Computed values

Within HSE06+D3, monoclinic ordered Mg<sub>0.5</sub>Cd<sub>0.5</sub>I<sub>2</sub> in P2/m, no. 10 is found to have a cell volume per atom of 36.5 Å³/atom.
Within DFT-PBEsol, Zr on the Ga site in wurtzite GaN (substitution level 1/18) is found to have a substitution energy of 0.14 eV.
the monoclinic Cu1 Sc1 Se2 (1 1 0) surface in C2/m, no. 12 (slab thickness = 11.1 Å) was studied in BEEF-vdW, where its conduction band minimum below the vacuum level equals 4.34 eV.
Within DFT-r2SCAN, the monoclinic Ag8 Au3 (1 0 0) surface in C2/m, no. 12 (slab thickness = 13.1 Å) is found to have a surface formation energy of 1.10 J/m2.
A neutral In interstitial in monoclinic In1 S4 Sc6 in P2<sub>1</sub>/m, no. 11 (pure-element reservoirs, 44-atom supercell) was studied in DFT-PBEsol, where its energy of formation equals 3.24 eV.
Within r2SCAN-L, Ga on the Al site (next to 4 Al and 8 Ti) in tetragonal Al4 Ta1 Ti3 in P4/mmm, no. 123 (substitution level 1/16) is found to have a density of states within about 0.4 eV of the Fermi energy of 0.752 states/eV per atom.
The (10-11) surface of RhPd4 in R-3m (7.1 Å film) was studied in rev-vdW-DF2 (remark: doubtful: the average over energy may be far from the value at the Fermi level itself, and can even change the other way), where its density of states within about 0.2 eV of the Fermi energy equals 1.930 states/eV per atom.
orthorhombic Ga2 Hf5 Ir1 in Fmmm, no. 69 was studied in DFT-PBEsol, where its density of states within about 0.4 eV of the Fermi energy equals 1.004 states/eV per atom.
cubic Co1 H6 Rb3 in Fm-3m, no. 225 was studied in DFT-PBEsol, where its compression modulus equals 26 GPa.
A neutral V vacancy in a sheet of VPO5 (28-atom cell) was studied in DFT-r2SCAN (remark: doubtful), where its calculated widest DOS gap near the Fermi level E<sub>F</sub> equals 1.049 eV.
the monoclinic ordered Cd<sub>0.2</sub>Hg<sub>0.8</sub>S (0 1 0) surface in Cm, no. 8 (slab thickness = 4.2 Å) was studied in DFT (LDA), where its ionization potential equals 5.81 eV.
A neutral Rh vacancy (site 1 of 4) in tetragonal Co2 Rh9 Zn1 in P4/mmm, no. 123 (48-atom supercell) was studied in DFT-r2SCAN, where its average displacement of first-nearest-neighbor atoms away from the defect site equals -0.027 Å and its largest atomic shift in the host crystal equals 0.053 Å.
A neutral Sc vacancy (site 2 of 2) in trigonal Al2 N3 Sc1 in P3m1, no. 156 (48-atom supercell) was studied in DFT-PBEsol, where its average displacement of first-nearest-neighbor atoms away from the defect site equals 0.100 Å and its largest atomic shift in the host crystal equals 0.240 Å.
the monoclinic Au2 Pd6 Zr1 (1 0 0) surface in C2/m, no. 12 (slab thickness = 8.4 Å) was studied in BLYP, where its vacuum work function equals 4.34 eV.
Within DFT-r2SCAN, the hexagonal Ag1 C2 Ga1 V4 (11-20) surface in P-6m2, no. 187 (slab thickness = 5.8 Å) is found to have a vacuum work function of 3.84 eV.
Si on the Ge site (site 7 of 7) in orthorhombic ordered Sn<sub>0.125</sub>Ge<sub>0.875</sub> in Imm2, no. 44 (substitution level 1/28) was studied in optB88-vdW, where its density of states within about 0.4 eV of the Fermi energy equals 0.087 states/eV per atom.
the orthorhombic Hg2 Mg1 Se3 (1 0 0) surface in Imm2, no. 44 (slab thickness = 8.6 Å) was studied in DFT (LDA) (remark: doubtful: it includes the strain energy of another functional's geometry), where its surface formation energy equals 0.36 J/m2.
A neutral S vacancy (site 4 of 4) in rhombohedral Mo1 S4 Ta1 in R3m, no. 160 (24-atom supercell) was studied in rVV10, where its density of states within about 0.4 eV of the Fermi energy equals 0.481 states/eV per atom.
Re substituting for Si (site 2 of 2) in SiSe2 in P21/c (1 in 8) was studied in vdW-DF-cx, where its total spin magnetic moment of the cell equals 1 Bohr magnetons and its largest local magnetic moment (spin contribution) equals 0.645 Bohr magnetons.
Within DFT-HSE06, BaAuFeF6 in C2 (remark: doubtful: two programs disagree under PBEsol) is found to have a total magnetic moment per atom of 0.56 μB/atom.
Au on the Mg site in monoclinic Mg2 O7 V2 in C2/c, no. 15 (substitution level 1/8) was studied in DD-r2SCANH, where its calculated electronic gap between occupied and empty levels equals 3.582 eV, its total spin magnetic moment of the cell equals 1 Bohr magnetons and its largest local magnetic moment (spin contribution) equals 0.572 Bohr magnetons.
tetragonal ordered Sr<sub>0.75</sub>Ca<sub>0.25</sub>S in P4/mmm, no. 123 was studied in DFT-r2SCAN, where its a-axis lattice constant equals 4.222 Å and its cell parameter along the c axis equals 11.91 Å.
A two-dimensional (2D) nanosheet of monoclinic Se8 Sn1 V2 Zr1 in C2, no. 5 (2 monolayers) was studied in vdW-DF-cx, where its density of states within about 0.2 eV of the Fermi energy equals 0.377 states/eV per atom, its spin polarisation near the Fermi level equals 71.97 % and its largest local magnetic moment (spin contribution) equals 1.158 Bohr magnetons.
The (0001) surface of NiCu2 in P-3m1 (6.1 Å film) was studied in DFT-r2SCAN, where its density of states within about 0.2 eV of the Fermi energy equals 0.611 states/eV per atom.